Calculated properties

[PBEsol on HSE06 geometries] GaN, Ca_Ga–Mn_Ga pair, charge +1, spin 1, about Cs symmetry, nucleus: Ga with 4 N at 1.92 to 2.02 Å, 3.17 Å from the atom with the most spin, mean of 2 alike (remark: the isotropic part lacks core polarization): A_iso(⁶⁹Ga) = 26.7 MHz, dipolar hyperfine coupling T(⁶⁹Ga) (A∥ = A_iso + 2T) = 2.46 MHz
[r²SCAN] amorphous In-Ga-Zn oxide (In:Ga:Zn = 1:3:6), Zn atom (bonded to 4 O at 1.94 to 2.10 Å), defect-free, quenched sample 7 (remark: such values missed their lab check; a learned potential made the glass): C_Q(⁶⁷Zn) = 24.5 MHz, EFG asymmetry parameter η = 0.33
[HSE06-D3(BJ)//r2SCAN+rVV10] clean hexagonal La2O3(0001) surface, reaction LaCl3(py)* + pyridine(g) → LaCl3(py)2* (py = pyridine) at a top La atom (originally bonded to 6 O), 1.20 nm² slab cell (remark: not checked against measurements; a state may be metastable): ligand uptake energy (negative = exothermic) = -0.13 eV
[HISS] interstitial H near the interface of HfO2 on Ga-terminated GaAs(001), 0.1 Å into the amorphous HfO2 from interface 2, the lower cation-terminated (001) face of GaAs against HfO2, bonded to 1 O at charge +1, bonded to 1 Ga + 1 Hf at charge -1 (remark: one site in one model; a metastable level in HSE06; the H stays a proton, with its electrons on the stack's own atoms; the same calculation in HSE06 missed its lab check): thermodynamic charge-state transition energy (0/-1) from the valence band top of GaAs = 0.75 eV
[HSE06 on r2SCAN geometries] amorphous InGaZnO_x (In/Ga/Zn molar ratio 3/2/1), Ga atom (with a share of the trapped electrons; neighbours O at 1.88, 1.90 and 1.94 Å; H at 1.96 Å; nearest metal In at 2.74 Å; 1.61 Å from the defect) at an O vacancy holding one H (charge -1; as H on metal; the missing O was bonded to 2 In and 2 Ga; nearest metals Ga at 1.6 Å, In at 2.1 Å, Ga at 2.2 Å, In at 2.8 Å and Zn at 3.4 Å) (remark: such values missed their lab check; a learned potential made the glass; it may ionize in a larger cell; metals trap two of the electrons, and in HSE06 such forms are almost never as stable as charge +1; the sign means little, as η is near 1): NQCC C_Q for Ga-71 = -21.7 MHz, EFG asymmetry parameter η = 0.92
[harmonic transition-state theory on r2SCAN+rVV10//rev-vdW-DF2] the reaction Co(iPr-amd)2* → Co(iPr-amd)* + iPr-amd* on Si-terminated CoSi2(111) precovered with 6.1 H per nm², 1.49 nm² cell, iPr-amd: N,N'-diisopropylacetamidinate (remark: the same calculation in rev-vdW-DF2 missed its lab check on clean surfaces' barriers; the barrier may be far too high, as the path may not begin at the reactant's lowest pose; a lower path may have been missed; any barrier to entering the layer is left out; may be too fast, as any rise to the separated fragments isn't counted; may be bound too weakly, as this method favours another spin): common logarithm of the reaction probability per surface collision from the gas phase at 300 °C, layer blocking not included = -2.4
[r2SCAN+rVV10] O3 adsorbed at the bare (10-10) face of β-Si3N4, adsorbed as the whole molecule, 0.76 per square nanometre (remark: a bond of the surface opens): surface distortion energy = 1.88 eV, E(adsorbate in adsorbed geometry) − E(relaxed free adsorbate) = 1.62 eV, interaction energy of adsorbate and substrate frozen in their adsorbed geometries = -10.14 eV, nonlocal dispersion contribution to the adsorption energy = -0.13 eV, ZPE change on adsorption = 0.07 eV, highest harmonic wavenumber of the adsorbate = 894 cm-1
[rev-vdW-DF2] CH3OH/Rh(100) adsorption system (remark: this method missed its lab check): adsorbate binding energy (negative = attractive) = -0.67 eV, E_form (ref. CH4(g), H2O(g), H2(g)) = 0.50 eV